Simulation summary

| formula | space group | theory | shear modulus μ [GPa] | Young's modulus [GPa] |
|---|---|---|---|---|
| Hf2 N6 Rb1 Sc3 | No. 164 | DFT (r2SCAN) | 110 | 271 |
| Au3 Ir10 Ni5 | No. 164 | DFT (r2SCAN) | 109 | 285 |
| Cu2 In3 Sn1 | No. 42 | DFT (r2SCAN) | 35 | 91 |
| Na1 Pt8 | No. 164 | DFT (r2SCAN) | 74 | 200 |
| As3 Ba2 Ta1 | No. 62 | r2SCAN+rVV10 | 23 | 59 |
| Ca3 Mg1 Se4 | No. 65 | r2SCAN+rVV10 | 38 | 92 |
| Na2LiAl2(PO4)3 | I41/acd | DFT (r2SCAN) | 86 | 213 |
| Dy2 In1 Se4 Tl1 | No. 166 | r2SCAN+rVV10 | 27 | 67 |
| LiNiVO4 | P4122 | r2SCAN+rVV10 | 76 | 192 |
| As1 Ir1 Pd2 Te2 | No. 62 | DFT (r2SCAN) | 34 | 94 |
| NaMg2Ta3Re2 | P4/mmm | DFT (r2SCAN) | 40 | 99 |
| half-Heusler TaPtGa | - | DFT (PBEsol) | 75 | 200 |